Computed values

We ran DFT-r2SCAN on the (10-10) surface of Zr3C2N (P-3m1) (5.7 Å film) and found that its mean distance to the nearest neighbour is 2.101 Å, its distance between the film's outermost nuclei is 4.315 Å and its shortest distance between two atoms is 2.068 Å.